DFT results

According to HSE06-D3(BJ)//r²SCAN+rVV10 with a ωB97M-V cluster correction, the reaction SiHCl(g) + H* → SiH2Cl* (insertion in a surface bond) at a surface Si atom that is rebonded to a step on H/Si(001)-(2×1) with rebonded SB-type steps (slab model with a 4.73 nm² lateral cell) (remark: not checked against measurements) has an adsorption energy prior to reaction, negative for binding of -0.59 eV.
According to r²SCAN+rVV10, the reaction O-H* + SiPh(OMe)3 → O-Si(OMe)3* + C6H6 (first ligand exchange) on amorphous SiO2 with a surface OH concentration of 4.1 per nm² (slab model with a 1.45 nm² lateral cell) (remark: not checked against measurements; one patch of a glass that a learned potential made) has an adsorption energy prior to reaction, negative for binding of -1.46 eV, a reaction energy after desorption of the gaseous product, relative to the separated reactants of -2.02 eV, an E(separated products, best site found) − E(separated reactants) of -2.08 eV, a ΔE_rxn from the separated reactants to the adsorbed products, prior to desorption of -2.24 eV and an energy cost of desorbing the gaseous product from the surface of 0.22 eV.